DFT results

1. a-SiO2 functionalized with OH at 4.1 groups/nm², surface O atom (bonded to Si, and to Si of the adsorbate; 0.7 Å below the adsorbate-free surface's top heavy atom; one of 3 alike) beside the adsorbed product of the step O-H* + (O)2Si(SiCl3)Cl* → (O)3Si(SiCl3)* + HCl (earlier: Si2Cl6 binds at O-H and loses Cl as HCl, then the grafted group loses Cl as HCl to another O-H; SiCl3 = trichlorosilyl), coverage 0.69 × 10¹⁴ cm⁻²: r2SCAN on r2SCAN+rVV10 geometries (remark: one small patch, and a learned potential made the glass; the surface is metastable, as it has a lower form; the product may have lower forms) Bader charge on O in the ground state -1.61 e, O Bader charge (core-hole state, incl. hole charge) -0.91 e, range of initial-state O 1s core-level shifts among like atoms (max − min) 0.46 eV